DFT results

| formula | method | q_Hirshfeld(Ru) in the product [e] |
|---|---|---|
| the gas-phase oxidative addition Ru(CH3)Cp(CO) + GeH4 → RuH(GeH3)(CH3)Cp(CO) | ωB97X-D3(BJ) | 0.30 |